Calculated properties

[r2SCAN+rVV10 with HSE06 band edges] 1L-ZrS2/1L-MoTe2 (remark: unreliable, as it has next to no gap): electron barrier from the lower sheet into the upper = -1.12 eV
[r2SCAN+rVV10 with HSE06 band edges] MgF2(110) (P4_2/mnm)/LaCuOS(001) (P4/nmm): valence offset (film less substrate) = -5.84 eV, conduction offset (film less substrate) = 0.938 eV
[r2SCAN+rVV10] Sb2S3(100) (Pnma)/ZnSe(110) (F-43m) junction: work of separation = 0.264 J/m², shortest distance across = 2.52 Å, interface dipole = -0.940 eV
[r2SCAN+rVV10] Ni2Ge(001) (Pnma)/ZnO(11-20) (P6_3mc) junction: shortest distance across = 1.94 Å, interface dipole = -0.0111 eV
[r2SCAN+rVV10 with HSE06 band edges] AlInP2(112) (P-4m2) [zincblende (110)]/CuGaSe2(110) (I-42d), coincidence cell 2: valence offset (film less substrate) = -0.275 eV, conduction offset (film less substrate) = 0.548 eV
[r2SCAN+rVV10] BaHBr(001) (P4/nmm)/CuGaS2(110) (I-42d) junction: work of separation = 0.216 J/m², shortest distance across = 2.63 Å, interface dipole = -0.142 eV
[HSE06 with spin–orbit coupling] Si0.625Ge0.375/Si0.90625Sn0.09375 heterojunction (substrate: Si(001)): electron barrier from the first layer into the second = -0.158 eV, hole barrier from the first layer into the second = -0.00605 eV, calculated first layer's gap = 0.856 eV, calculated second layer's gap = 0.693 eV
[r2SCAN+rVV10] Ag(111) (Fm-3m)/Ca2AsI(0001) (R-3m) junction: shortest distance across = 2.97 Å, interface dipole = 0.678 eV
[r2SCAN+rVV10] Ag(100) (Fm-3m)/CaSc2O4(001) (Pnma) junction (remark: this method failed a lab check: work of separation): work of separation = 1.01 J/m²
[r2SCAN+rVV10] LaAlO3(10-14) (R-3c)/YScO3(100) (Pnma) junction: work of separation = 3.31 J/m², shortest distance across = 1.91 Å, interface dipole = 0.158 eV
[r2SCAN+rVV10 with HSE06 band edges] CdF2(110) (Fm-3m)/CuGaS2(101) (I-42d), coincidence cell 2: valence offset (film less substrate) = -3.98 eV, conduction offset (film less substrate) = -0.938 eV
[r2SCAN+rVV10] YSi2(11-20) (P6/mmm)/YPO4(100) (I4_1/amd) junction: shortest distance across = 2.38 Å, interface dipole = -0.0268 eV
[r2SCAN+rVV10] TiP2S6(110) (Fdd2)/CdSe(10-10) (P6_3mc) junction: work of separation = 0.214 J/m², shortest distance across = 2.56 Å, interface dipole = 0.431 eV
[r2SCAN+rVV10] Ta(110) (Im-3m)/MgF2(110) (P4_2/mnm) junction (remark: this method failed a lab check: work of separation): work of separation = 0.823 J/m²
[r2SCAN+rVV10 with HSE06 band edges] NbN(10-11) (P-6m2) on MnPS3(001) (C2/m) (remark: this method failed a lab check: a barrier's change between two metals on one substrate): electron barrier = 0.861 eV, hole barrier = 2.13 eV
[r2SCAN+rVV10 with HSE06 band edges] 1L-CdCl2/1L-Cu2WS4: electron barrier from the lower sheet into the upper = 0.343 eV
[r2SCAN] Zn8Pd4Na(110) in I4/mmm: surface energy = 1.1 J/m²
[r2SCAN+rVV10 with HSE06 band edges] ScAlN2(110) (Pmc2_1) [wurtzite (10-10)]/SiC2N4(110) (Pn-3m): valence offset (film less substrate) = 0.941 eV, conduction offset (film less substrate) = -0.412 eV
[r2SCAN+rVV10] Rb2HgO2(001) (I4/mmm)/InSe(0001) (P6_3/mmc) junction: work of separation = 0.200 J/m², shortest distance across = 3.50 Å, interface dipole = -1.26 eV
[r2SCAN+rVV10] NbIr3(110) (Pm-3m)/Sb2S3(100) (Pnma) junction (remark: this method failed a lab check: work of separation): work of separation = 2.45 J/m²
[r2SCAN+rVV10 with HSE06 band edges] 1L-WSSe/1L-WSeS: electron barrier from the lower sheet into the upper = 0.659 eV
[r2SCAN+rVV10] HfSi(210) (Pnma)/LuMg(100) (Pm-3m) junction: work of separation = 2.63 J/m², shortest distance across = 2.66 Å, contact potential = 0.967 eV
[r2SCAN+rVV10] Li3Sb(111) (Fm-3m)/GaAs(111)B (F-43m) junction, coincidence cell 2: work of separation = 1.14 J/m², shortest distance across = 2.44 Å, interface dipole = -1.26 eV
[r2SCAN with HSE06 band edges] NbSi2/InGaAs2(110) (remark: this method failed a lab check: a barrier's change between two contacts on one III–V crystal; this method failed a lab check: a barrier's change between two nitrides or other such compounds on Si or Ge): electron barrier = -0.0309 eV, hole barrier = 0.550 eV
[r2SCAN+rVV10] Li2CN2(101) (I4/mmm)/SiO2(01-11) (P3_221) junction: work of separation = 1.28 J/m², shortest distance across = 1.71 Å, interface dipole = -1.63 eV
[r2SCAN+rVV10] Pd(111) (Fm-3m)/PdF4(100) (Fdd2) junction (remark: this method failed a lab check: work of separation): work of separation = 2.20 J/m²
[r2SCAN+rVV10] Xe(100) (Fm-3m)/BaTiO3(11-20) (R3m) junction: work of separation = 0.170 J/m², shortest distance across = 3.32 Å, interface dipole = -0.236 eV
[r2SCAN+rVV10 with HSE06 band edges] Pnma La2TiO5(100) on F-43m ScPtSb(110), fit 2: valence offset (film less substrate) = -4.00 eV, conduction offset (film less substrate) = 0.319 eV
[r2SCAN+rVV10] CsSO3F (cesium fluorosulfonate) in P2_1/c: bulk modulus = 21 GPa
[r2SCAN] SrMg5Sn2 in Immm, (010) surface: surface energy = 0.6 J/m²
[r2SCAN+rVV10 with HSE06 band edges] LuVO4(100) (I4_1/amd)/MoTe2(0001) (P6_3/mmc): valence offset (film less substrate) = -3.36 eV, conduction offset (film less substrate) = -0.142 eV
[r2SCAN+rVV10 with HSE06 band edges] Sm2O2S(0001) (P-3m1)/TiO2(110) (P4_2/mnm), coincidence cell 2 (remark: 4f levels left out): valence offset (film less substrate) = 2.30 eV, conduction offset (film less substrate) = 2.86 eV